At the r2SCAN level, an O atom (bonded to 1 In, 1 Ga and 1 Zn; 3.92 Å from the defect) at an O vacancy (charge 0; the missing O was bonded to 2 In and 2 Zn; nearest metals Zn at 1.5 Å, Zn at 1.9 Å, In at 1.9 Å, In at 2.4 Å and Ga at 3.5 Å) in a-InGaZnO4 (cooling rate 270 K/ps) (remark: such values missed their lab check; a learned potential made the glass; the sign means little, as η is near 1) shows a nuclear quadrupole coupling constant C_Q of ¹⁷O of -5.01 MHz and a quadrupolar asymmetry parameter ηQ of 0.96.